First-principles data

| crystal | space group | theory | density of states within about 0.4 eV of the Fermi energy [states/eV per atom] | spin polarization P close to the Fermi level [%] | Hill-averaged shear modulus G$_H$ [GPa] | aggregate Young's modulus Y (VRH) [GPa] | Γ-point frequency of the computational cell's topmost phonon branch [cm⁻¹] | highest spin moment of any atom [μ_B] |
|---|---|---|---|---|---|---|---|---|
| tetragonal ordered Mo$_{0.5}$W$_{2.5}$Co | No. 115 | PBEsol | 1.113 | -11.88 | 139.0 | 360.5 | 308.7 | 0.859 |